Task: estimate the PBEsol+D3(BJ) result for orthorhombic Ba3SSe2 (No. 71) (remark: without LO-TO splitting).
Answer: highest zone-center phonon 190 cm⁻¹

Task: estimate the r²SCAN result for rhombohedral MgCN2 (No. 166) (remark: without LO-TO splitting).
Answer: highest zone-center phonon 2176 cm⁻¹

Task: estimate the optB88-vdW result for NiAs-type IrSn (remark: without LO-TO splitting).
Answer: highest zone-center phonon 167 cm⁻¹

Task: estimate the r²SCAN result for orthorhombic RbCa2Cl5 (No. 71) (remark: without LO-TO splitting).
Answer: highest zone-center phonon 256 cm⁻¹

Q: What does GGA-PBEsol give for tetragonal ZnSiN2 (No. 122) (remark: without LO-TO splitting)?
A: The highest zone-center phonon is 884 cm⁻¹.

Q: What does HSE give for rhombohedral KGdTe2 (No. 166) (uniaxial [0001] strain of -0.8%) (remark: without LO-TO splitting)?
A: The highest zone-center phonon is 149 cm⁻¹.

As measured, unstrained CdSe (wurtzite, P63mc) has a zone-centre TO phonon of 172 cm⁻¹ (E1 (E perpendicular to c)).
Task: estimate the r²SCAN result for cubic CdSe (No. 225) (under biaxial strain of -2.4% in the (110) plane) (remark: without LO-TO splitting).
Answer: highest zone-center phonon 128 cm⁻¹

Q: What does PET-OMat-S (machine-learned potential) give for cubic HfPdCu4 (No. 216) (remark: without LO-TO splitting)?
A: The highest zone-center phonon is 342 cm⁻¹.

Q: What does r²SCAN give for rhombohedral Ag3WO3F3 (No. 146) (remark: without LO-TO splitting)?
A: The highest zone-center phonon is 885 cm⁻¹.

Task: estimate the r²SCAN result for tetragonal ordered In0.8Al0.2P (No. 119) (remark: without LO-TO splitting).
Answer: highest zone-center phonon 414 cm⁻¹

Task: estimate the r2SCAN+D4 result for KNa2CaH5 (Immm) (remark: without LO-TO splitting).
Answer: highest zone-center phonon 1473 cm⁻¹

Q: What does PET-OMat-S (machine-learned potential) give for trigonal Fe3PtNi2 (No. 156) (remark: without LO-TO splitting)?
A: The highest zone-center phonon is 292 cm⁻¹.